formula, space group, system, method, remark, formation energy per atom [eV per atom], experimental value
MnFeSeTe, Pmm2, -, rev-vdW-DF2, -, -0.18, -
InAl2P2As, P3m1, -, PBE, -, -0.45, -
wurtzite magnesium monosulfide, P63mc, optimized starting from the Cmc2_1 phase, rVV10, doubtful: it includes the strain energy of another functional's geometry, -1.60, MgS (Fm-3m): formation enthalpy -347 kJ/mol (298 K)
TiNbSi2, Fm-3m, -, r²SCAN+rVV10, -, -0.20, -
YN (yttrium(III) nitride), P63/mmc, -, PET-MAD-S 1.6 (machine-learned potential), -, -1.91, "YN (fcc, Fm-3m): formation enthalpy -71.5 kcal/mol (298 K)"
RbSbF6, R-3, -, LDA, -, -2.57, -
Pb4AlRuTa2O12, I4/mmm, -, r2SCAN, -, -2.12, -
Mg2Zn5O7, R3m, -, PBE, -, -1.78, -
ordered WS1.5Se0.5, P-6m2, "P-6m2 configuration, 15% heteroatomic pairs", r2SCAN, doubtful: it includes the strain energy of another functional's geometry, -0.81, -
CuAuSn8, C222, -, PBEsol, -, -0.07, -
Ni3In5Al, P3m1, -, PBE, doubtful: it includes the strain energy of another functional's geometry, -0.07, -
Cr5CuGe3, P63/mcm, -, PBE, -, 0.10, -